Computed values

| Formula | Space group | Theory | Shear modulus [GPa] | Young's modulus [GPa] | Poisson ratio | Density [g/cm³] | Hydrostatic bulk modulus [GPa] | Universal anisotropy index |
|---|---|---|---|---|---|---|---|---|
| Mg3AuAl3Si2 | P-62m | DFT-r2SCAN | 51.7 | 130 | 0.26 | 4.29 | 88.6 | 0.12 |